Simulation summary

HSE06 hybrid DFT run on ordered Ta0.25Nb0.75Zn in I4mm finished: calculated band gap = 0.00 eV